crystal & space group & case & method & remark & N(E) within ~0.4 eV of E$_{F}$ [states/eV per atom] \\
\hline
TiMo2TaS8 & P-6m2 & - & EV93 & - & 0.313 \\
La2PtSe & P63/mmc & - & r²SCAN & - & 0.633 \\
Au$_{2}$CuSn$_{3}$ & #149 & neutral tin self-interstitial (Sn$_{i}$), 36-atom simulation cell & GGA-PBEsol & - & 0.349 \\
Cr3Si-type triniobium aluminide & - & substitutional gallium on the aluminum site (Ga$_{Al}$), doped with 25% gallium & r²SCAN-L & doubtful: the cells may differ in a second way, such as a distortion that only some of them made, so their differences needn't come from the stated change & 1.268 \\